Calculated properties

## amorphous 2:3:1 indium-gallium-zinc oxide, O atom (bonded to 2 Ga and 1 Zn at 1.80 to 2.37 Å), defect-free, quenched sample 3
HSE06 on r²SCAN geometries results
remark: such values missed their lab check; a learned potential made the glass; the sign means little, as η is near 1
nuclear quadrupole coupling constant C_Q of ¹⁷O: -3.78 MHz

## amorphous oxide of In and Ga in the atomic ratio 1:5, O atom (bonded to 3 Ga; 3.50 Å from the defect) at interstitial H (charge -1; as a hydroxyl; nearest metals In at 2.5 Å, Ga at 2.6 Å, Ga at 2.6 Å, In at 3.0 Å and Ga at 3.2 Å)
LAK on r²SCAN geometries results
remark: such values missed their lab check; a learned potential made the glass; metals trap two of the electrons, and in HSE06 such forms are almost never as stable as charge +1
nuclear quadrupole coupling constant C_Q of ¹⁷O: 4.68 MHz

## amorphous oxide of In and Ga in the atomic ratio 1:2, O atom (bonded to 1 In and 2 Ga; 2.78 Å from the defect) at an O vacancy (charge 0; the missing O was bonded to 1 In and 3 Ga; nearest metals Ga at 1.6 Å, Ga at 1.7 Å, Ga at 2.3 Å, In at 2.7 Å and Ga at 3.2 Å)
LAK on r²SCAN geometries results
remark: such values missed their lab check; a learned potential made the glass
nuclear quadrupole coupling constant C_Q of ¹⁷O: 5.35 MHz